DFT results

C₈H₈Ag₂N₆O₇S [Cc] | r²SCAN+rVV10 | silver 4d occupation number per atom: 9.8 | normalized first moment of the occupied Ag 4d projected density of states about the VBM: -1.65 eV | carbon 2p occupation number per atom: 2.4 | normalized first moment of the occupied C 2p projected density of states about the VBM: -5.79 eV | oxygen 2p occupation number per atom: 4.6 | normalized first moment of the occupied O 2p projected density of states about the VBM: -3.85 eV
Ge₁₃Rh₄Yb₃ [Pm3̄n] | r2SCAN meta-GGA | ytterbium 5d occupation number per atom: 2.1 | occupied Yb 5d band center relative to the Fermi level: -4.75 eV | ytterbium 4f occupation number per atom: 13.7 | occupied Yb 4f band center relative to the Fermi level: -0.38 eV | rhodium 4d occupation number per atom: 8.3 | occupied Rh 4d band center relative to the Fermi level: -3.39 eV
PaPt₂Ru [P4/mmm] | r2SCAN meta-GGA | protactinium 6d occupation number per atom: 3.2 | occupied Pa 6d band center relative to the Fermi level: -3.78 eV | protactinium 5f occupation number per atom: 1.7 | occupied Pa 5f band center relative to the Fermi level: -2.25 eV | ruthenium 4d occupation number per atom: 7.2 | occupied Ru 4d band center relative to the Fermi level: -2.19 eV
In8Sn [I4/mmm] | r2SCAN meta-GGA | indium 5s occupation number per atom: 1.3 | occupied In 5s band center relative to the Fermi level: -4.52 eV | indium 5p occupation number per atom: 1.7 | occupied In 5p band center relative to the Fermi level: -3.67 eV | tin 5s occupation number per atom: 1.6 | occupied Sn 5s band center relative to the Fermi level: -6.53 eV
LiNpSeS [R3m] | r2SCAN meta-GGA | neptunium 6d occupation number per atom: 2.0 | neptunium 5f occupation number per atom: 4.2 | normalized first moment of the occupied Np 5f projected density of states about the VBM: -0.77 eV | selenium 4p occupation number per atom: 4.7 | normalized first moment of the occupied Se 4p projected density of states about the VBM: -3.07 eV | sulfur 3p occupation number per atom: 4.7
Mg3Pd2Cu [P4/mmm] | r2SCAN meta-GGA | palladium 4d occupation number per atom: 9.7 | occupied Pd 4d band center relative to the Fermi level: -3.26 eV | copper 3d occupation number per atom: 9.9 | occupied Cu 3d band center relative to the Fermi level: -3.08 eV
AlRuSi [P1̄] | r2SCAN meta-GGA | ruthenium 4d occupation number per atom: 7.6 | occupied Ru 4d band center relative to the Fermi level: -3.43 eV | aluminum 3p occupation number per atom: 2.1 | occupied Al 3p band center relative to the Fermi level: -5.29 eV | silicon 3p occupation number per atom: 2.7 | occupied Si 3p band center relative to the Fermi level: -5.26 eV
CsK₂O₆Rb₂Re [C2/m] | r2SCAN meta-GGA | rhenium 5d occupation number per atom: 3.8 | normalized first moment of the occupied Re 5d projected density of states about the VBM: -4.17 eV | oxygen 2p occupation number per atom: 5.0 | normalized first moment of the occupied O 2p projected density of states about the VBM: -1.59 eV